DFT results

At the CAM-B3LYP level, Mg6O8Ti [Fm-3m] shows a calculated Eg of 8.79 eV.
At the HSEsol level, BiIn [Fm-3m] shows a mean density of states in a window of roughly ±0.2 eV centred on EF of 0.547 states/eV per atom and a Fermi-surface average of vF of 12.43 10⁵ m/s.
At the DFT-HSE06 level, CoLa2O12Sr2W2 [R-3m] shows a net magnetic moment μ of 0.05 μB/atom.
At the MACE-MPA-0 (machine-learned potential) level, Gd2HfN2S2 [I4/mmm] (remark: without LO-TO splitting) shows a highest-frequency Γ mode without LO–TO splitting of 675 1/cm.